formula, space group, experimental value, method, result
WTaSSe3, P3m1, -, r2SCAN+D3(BJ), crystallographic density Dx 8.493 g cm⁻³; average distance from each atom to its closest neighbor 2.518 Å; cell length a 3.344 Å; lattice constant c 12.80 Å; average Ta-site bond length (6 nearest neighbors) 2.520 Å
NbRu3Al2, P-3m1, -, DFT-PBEsol, density of electronic states g(E) within roughly 0.2 eV on either side of the Fermi level 0.463 states/eV per atom
Pb4SSe2Te, Pm, -, rev-vdW-DF2, E_form -0.51 eV atom⁻¹
Ga3In2P5, R3m, "Ga0.6In0.4P (alloy, F-43m): optical gap 1.85 eV (approximate, 3.5-4 nm film made by ion implantation on GaP(111), optical absorption)", DFT-PBE, calculated Eg^dir 0.666 eV